First-principles data

Formula, Case, Functional, Remark, Log10 of the forward rate constant in s⁻¹ (200 °C), Log10 of the forward rate constant in s⁻¹ (300 °C), Log10 of the forward rate constant in s⁻¹ (400 °C)
the reaction Ir(acac)(CO)2* → Ir(CO)2* + acac* on Ir(211) precovered with 5.5 H per nm², "1.82 nm² cell, acac: acetylacetonate", harmonic transition-state theory on optB88-vdW//rev-vdW-DF2, "the same calculation in rev-vdW-DF2 missed its lab check on clean surfaces' barriers; an adsorbed state may be short-lived; may be too fast, as any rise to the separated fragments isn't counted", 11.1, 11.6, 11.9
decomposition of adsorbed Rh(acac)3 to adsorbed Rh(acac)2 and adsorbed acetylacetonate on the rhodium (111) surface precovered with 23.5 boron atoms per square nanometer, "1.57 nm² cell, acac: acetylacetonate", harmonic transition-state theory on rev-vdW-DF2, "this method missed its lab check on clean surfaces' barriers; the surface itself rearranges; the layer has a lower arrangement that the search missed; the search may have missed a lower arrangement of the layer; DFT didn't follow the whole path; may be too fast, as any rise to the separated fragments isn't counted", 3.2, 4.9, 6.1